DFT results

TaZn₂Si (space group No. 123) was studied in DFT-r2SCAN, where its enthalpy of formation equals -0.03 eV per atom.

Within r2SCAN+D3(BJ)-ATM, CaMgZn₂Bi₂N₆ (space group No. 1) is found to have a calculated electronic band gap of 0.30 eV.

Within AM05, TaNbWMo (space group No. 216) is found to have a calculated electronic band gap of 0.00 eV.

Rb2MoOBr5 (space group I4mm) (on the lattice of Cs2MoOBr5) was studied in DFT-PBEsol, where its largest single-site spin moment (m_max) equals 0.437 μ_B.

Within DFT-r2SCAN, TaRhPt2 (space group P4/mmm) is found to have a ρ of 18.34 g/cm³, an average distance from each atom to its closest neighbor of 2.758 Å, a length of lattice vector a of 3.900 Å, a cell parameter along the c axis of 4.010 Å and a mean Pt-site bond distance (CN = 12) of 2.784 Å.

Within DFT-HSE06, Mo2Si (space group I4/mcm) (+5.4% shear strain between [100] and [001]) is found to have a lowest zone-center optical phonon frequency (negative if imaginary) of 130.2 cm⁻¹.

Sr4TeSe3 (space group Pmmm) was studied in DFT-HSE06, where its calculated smallest valence-to-conduction band gap at the same k-point equals 2.801 eV.

Within AM05, AgBC₄P₄ (space group No. 215) (remark: doubtful) is found to have an orientationally averaged effective hole mass (harmonic average) of 1.415 m_0.